DFT results

Within GGA-PBEsol, natrite (soda ash) (+1% uniaxial strain along [001]) is found to have a lowest optical phonon at the zone centre (negative if imaginary) of -72.84 cm⁻¹, a mean electronic relative permittivity of 2.371 and a long-wavelength refractive index (mean over directions) of 1.540. In the lab, unstrained Na2CO3 (C2/m) shows a refractive index of 1.535 (powder).
GaAl2B2As5 (Imm2) (-1% uniaxial strain along [100]) was studied in r²SCAN, where its lowest optical phonon at the zone centre (negative if imaginary) equals 72.28 cm⁻¹.
Within MACE-MPA-0 (machine-learned potential), YAgO2 (No. 187) (started as P-6m2) is found to have a lowest optical phonon at the zone centre (negative if imaginary) of 63.67 cm⁻¹.
Within PET-OMAD-S (machine-learned potential), InGaAlAs3 (No. 44) is found to have a lowest optical phonon at the zone centre (negative if imaginary) of 53.85 cm⁻¹.
Within GGA-PBE, LiFeN (No. 186) (+1.5% uniaxial strain along [0001]) is found to have a lowest optical phonon at the zone centre (negative if imaginary) of 55.97 cm⁻¹.
Al3P2As (Pmm2) (+2.4% shear strain between [001] and [100]) was studied in GGA-PBE, where its lowest optical phonon at the zone centre (negative if imaginary) equals 75.75 cm⁻¹.
Within r²SCAN, GeSiO4 (P21/c) is found to have a lowest optical phonon at the zone centre (negative if imaginary) of 178.9 cm⁻¹, a mean electronic relative permittivity of 4.291 and a long-wavelength refractive index (mean over directions) of 2.071.
Al3NPAs (No. 44) was studied in r²SCAN, where its lowest optical phonon at the zone centre (negative if imaginary) equals 114.3 cm⁻¹.
AgCuCl2 (No. 156) (+3.6% biaxial strain in the (0001) plane) was studied in GFN1-xTB (tight binding), where its lowest optical phonon at the zone centre (negative if imaginary) equals 39.55 cm⁻¹.
Within GGA-PBEsol, RhCu3 (No. 65) (+1.5% biaxial strain in the (001) plane) is found to have a lowest optical phonon at the zone centre (negative if imaginary) of 87.19 cm⁻¹.
Within MACE-MPA-0 (machine-learned potential), HfZr2NbO8 (No. 166) is found to have a lowest optical phonon at the zone centre (negative if imaginary) of 77.79 cm⁻¹.
ZrMoSi2 (No. 25) was studied in DFT-LDA, where its lowest optical phonon at the zone centre (negative if imaginary) equals 165.2 cm⁻¹.
MnNiP2S6 (No. 5) was studied in DFT-LDA, where its lowest optical phonon at the zone centre (negative if imaginary) equals 98.46 cm⁻¹.
AlB3N2P2 (No. 160) was studied in GFN1-xTB (tight binding), where its lowest optical phonon at the zone centre (negative if imaginary) equals 143.6 cm⁻¹.
FeBr3 (ferric bromide) (No. 148) (+1.2% biaxial strain in the (0001) plane) was studied in rVV10, where its lowest optical phonon at the zone centre (negative if imaginary) equals 58.65 cm⁻¹.
Within MACE-MPA-0+D3(BJ) (machine-learned potential), ScInAl2N4 (P3m1) is found to have a lowest optical phonon at the zone centre (negative if imaginary) of 48.37 cm⁻¹.
ordered Sc0.5In0.5N (No. 123) (-3% uniaxial strain along [110]) was studied in PW91, where its lowest optical phonon at the zone centre (negative if imaginary) equals 113.1 cm⁻¹.
Within GGA-PBEsol, TiMoRu2 (No. 123) is found to have a lowest optical phonon at the zone centre (negative if imaginary) of 133.7 cm⁻¹.
Within GFN1-xTB (tight binding), Al2GaP2As (No. 8) is found to have a lowest optical phonon at the zone centre (negative if imaginary) of 64.75 cm⁻¹.
MgSc2S4 (magnesium scandium sulfide) (No. 227) (on the lattice of MgIn2S4) was studied in PET-MAD-S 1.6 (machine-learned potential), where its lowest optical phonon at the zone centre (negative if imaginary) equals 105.2 cm⁻¹.
Within r²SCAN, PbSi5 (No. 156) is found to have a lowest optical phonon at the zone centre (negative if imaginary) of 56.41 cm⁻¹.
Ga6P5As (P3m1) was studied in GGA-PBEsol, where its lowest optical phonon at the zone centre (negative if imaginary) equals 46.09 cm⁻¹.
Within GGA-PBE, In2ScAlN4 (No. 8) (on the lattice of In2GaAlN4) is found to have a lowest optical phonon at the zone centre (negative if imaginary) of 89.55 cm⁻¹, a mean electronic relative permittivity of 6.398 and a long-wavelength refractive index (mean over directions) of 2.529.
Sb2Te3 (antimony tritelluride) (No. 166) (+2% biaxial strain in the (0001) plane) was studied in optB88-vdW, where its lowest optical phonon at the zone centre (negative if imaginary) equals 19.84 cm⁻¹.